Calculated properties

With HSE06 on r²SCAN+rVV10 geometries, we obtain for the NbOI₂-type NbOFCl monolayer with Cl-bridged metal dimers (Cl and F alternating on the bridges) (homogeneous polarization reversal with the lattice held fixed) (remark: not checked against measurements; not at this method's own saddle) a switching barrier of 24.79 meV per 8-atom cell.